| crystal | space group | system | theory | remark | result |
|---|---|---|---|---|---|
| Ca2Rh3As | R-3m | - | hybrid DFT (HSE06) | - | lowest optical phonon at the zone centre (negative if imaginary) 96.71 cm⁻¹ |
| MoTaS4 | No. 1 | - | optB88-vdW | - | calculated band gap 0.0 eV |
| NbTiY2Ge2 | No. 115 | - | hybrid DFT (HSE06) | doubtful: it includes the strain energy of another functional's geometry | energy of formation -0.8 eV per atom |
| SnAu2Sc | No. 123 | - | PET-OMat-S (machine-learned potential) | - | shear modulus (Hill average) 26.08 GPa; Young's modulus (Hill average) 71.43 GPa; elastic constant C11 116.9 GPa; elastic constant C12 69.43 GPa; elastic constant C13 77.65 GPa; elastic constant C33 147.7 GPa |
| ScPtCu | Cmcm | - | DFT (PBEsol) | - | resistivity at 300 K 21 μΩ cm |
| In2CuPSe2 | No. 119 | - | PET-OMAD-S (machine-learned potential) | - | lowest optical phonon at the zone centre (negative if imaginary) 51.03 cm⁻¹ |
| In2AlNAs2 | I-4m2 | - | DFT (PBEsol) | without LO-TO splitting | top optical phonon 420 cm⁻¹ |
| Zn3MgNa2KRbP4 | No. 8 | - | r2SCAN+D4 | - | highest zone-centre vibration of the computed cell 350.8 cm⁻¹; energy of mixing from K2Na2MgZn3P4 and Rb2Na2MgZn3P4 in the Fmm2 structure 3.382 meV/atom |
| MgSbSe2I | No. 12 | - | PET-OMat-S (machine-learned potential) | - | energy of formation -0.7 eV per atom |
| Ga3Hg3TeSe2I3 | No. 157 | - | HSE06+D3 | - | highest zone-centre vibration of the computed cell 262.4 cm⁻¹; energy of mixing from HgGaTeI and HgGaSeI in the P3m1 structure -0.994 meV/atom |
| BeMgCd2Te4 | P-42m | -0.8% biaxial strain in the (001) plane | DFT (PBEsol) | - | energy relative to the unstrained cell 0.613 meV/atom; mean in-plane stress, positive in tension -0.405 GPa |
| LiLuNiSn | F-43m | +1% biaxial strain in the (001) plane | hybrid DFT (HSE06) | - | lowest optical phonon at the zone centre (negative if imaginary) 140.7 cm⁻¹ |
| RhMn2Ge | No. 123 | - | HSE03 | - | lowest optical phonon at the zone centre (negative if imaginary) 120.2 cm⁻¹ |
| Rb2AgF3 | Immm | - | PET-MAD-S 1.6 (machine-learned potential) | - | lowest optical phonon at the zone centre (negative if imaginary) -57.43 cm⁻¹ |
| ZrHfN2O | No. 107 | +1.5% uniaxial deformation along [110] | PBEsol on HSE06 bands + SOC | - | electron mobility at 300 K (mean over directions) 183.1 cm²/(V s); electron mobility at 300 K (along the stress) 269.3 cm²/(V s); electron mobility at 300 K (across the stress, on average) 140.1 cm²/(V s); hole mobility at 300 K (mean over directions) 82.09 cm²/(V s); hole mobility at 300 K (along the stress) 78.14 cm²/(V s); hole mobility at 300 K (across the stress, on average) 84.07 cm²/(V s) |
| Li2KF3 | No. 71 | biaxial ε∥ = -1.6%, (010) plane | DFT (r2SCAN) | - | volume 11 Å³ per atom |